Calculated properties

Q: What does r2SCAN + T-matrix give for substitutional Sr on the C site in 3C-silicon carbide (in the q = +4 charge state) (remark: not checked against measurements; the defect's scattering is probably a little low; a charged defect's resonance can depend on the cell's size; rough, as an atom is too loosely held to be harmonic)?
A: The lowest-lying phonon scattering resonance frequency, phase-shift derived, sharp or broad is 1.4 THz.